At the LDA level, C9H6AuClN3PS3 (space group P-1) (remark: doubtful: the result may owe much to the strain of another method's geometry) shows a directional harmonic mean hole mass ⟨1/m_h*⟩⁻¹ of 3.744 m₀.
At the rVV10 level, C₂₆H₁₆Te₂ (space group P2/c) shows a directional harmonic mean hole mass ⟨1/m_h*⟩⁻¹ of 2.297 m₀, a G_VRH of 3.38 GPa, an E_VRH of 9.28 GPa and a Voigt-Reuss-Hill Poisson ratio ν_VRH of 0.374.
At the LDA level, PbCdS2 (space group P3m1) (at 2 GPa) (remark: doubtful) shows a directional harmonic mean hole mass ⟨1/m_h*⟩⁻¹ of 0.733 m₀.
According to r²SCAN, LiNbRuSi (space group F-43m) has a directional harmonic mean hole mass ⟨1/m_h*⟩⁻¹ of 0.589 m₀, a G_VRH of 95.30 GPa, an E_VRH of 245.0 GPa, an elastic stiffness constant C11 of 270.6 GPa and an elastic stiffness constant C12 of 150.3 GPa.
According to GGA-PBEsol, HfTiMo2O10 (space group P-1) (+2.4% uniaxial strain along [001], other dimensions held) (remark: doubtful) has a directional harmonic mean hole mass ⟨1/m_h*⟩⁻¹ of 0.674 m₀.
According to r²SCAN, Na₂BaSiSe₄ (space group I4̄2m) has a directional harmonic mean hole mass ⟨1/m_h*⟩⁻¹ of 1.036 m₀.
According to r2SCAN+rVV10, Cu₂SiSe₂S (space group Cmc2₁) has a directional harmonic mean hole mass ⟨1/m_h*⟩⁻¹ of 0.670 m₀.
As measured, unstrained SnSe (orthorhombic, distorted NaCl, Pnma) has a hole mass of 0.15 m_e. According to SG4, orthorhombic SnSe (space group Pnma) (+2.25% [100]/[001] shear strain) has a directional harmonic mean hole mass ⟨1/m_h*⟩⁻¹ of 0.280 m₀.